First-principles data

Within optB86b-vdW, anti-aligned bilayer SnS₂ under interlayer sliding (initial stacking AbC AcB, final stacking AbC BaC) (biaxially strained by -2%, stacking written from the bottom layer up, anion sites capitalized) (remark: not checked against measurements; this method probably binds layers somewhat too strongly) is found to have an interlayer binding energy per unit area of 20.09 meV Å⁻², a sliding activation barrier Ea of 16.32 meV per unit cell and an energy barrier per unit area for interlayer sliding of 1.458 meV Å⁻².
Within DFT (r2SCAN), N on O's site next to a vacancy of O in α-Al2O3 (R-3c) (charge 0, C1 symmetry) is found to have a mean N–Al distance (defect N to 4 Al neighbours) of 1.863 Å and a net integrated spin magnetization of 1 Bohr magnetons.